HSE06 gives monoclinic AgCs$_{6}$CuK$_{4}$Sb$_{4}$ (#10) a calculated energy band gap of 1.6 eV.
r²SCAN predicts that monoclinic La$_{6}$P$_{5}$S (#12) has a calculated energy band gap of 0.0 eV.
HSE12 predicts that monoclinic Cl$_{2}$IRbSn (#11) has a calculated energy band gap of 2.9 eV.
PBEsol+SOC predicts that a tetragonal Ge$_{2}$Ni$_{2}$Np(100) slab (#139) (4.0 Å film) (remark: not the ground state) has a calculated energy band gap of 0.0 eV.
HSE06 gives a tetragonal AlHf$_{5}$Pb$_{2}$(101) slab (#140) (9.8 Å film) a calculated energy band gap of 0.0 eV.
r²SCAN gives tetragonal C$_{4}$HfNY$_{4}$ (#87) a calculated energy band gap of 0.0 eV.
HSE06 predicts that a tetragonal In$_{4}$TaTi$_{5}$(110) slab (#123) (8.3 Å film) has a calculated energy band gap of 0.0 eV.
HSE06 gives monoclinic FeGeYb (#12) a calculated energy band gap of 0.0 eV.
LDA+U+SOC gives hexagonal Cd$_{2}$Gd (#191) a calculated energy band gap of 0.0 eV.
HSE06 predicts that the (11-20) surface of EuAl2Ge2 (P-3m1) (4.2 Å film) (remark: doubtful) has a calculated energy band gap of 0.7 eV.
r2SCAN+D3(BJ) predicts that monoclinic ordered Mg$_{0.75}$Zn$_{0.125}$Hg$_{0.125}$Se$_{0.75}$Te$_{0.25}$ (#8) has a calculated energy band gap of 1.8 eV.
optPBE-vdW predicts that rhombohedral AgCs$_{3}$K$_{2}$Sb$_{2}$ (#166) has a calculated energy band gap of 1.1 eV.